| Compound | Symmetry | Theory | Calculated min. direct gap [eV] |
|---|---|---|---|
| Sc3InN4 | Pm-3m | hybrid DFT (HSE06) | 1.80 |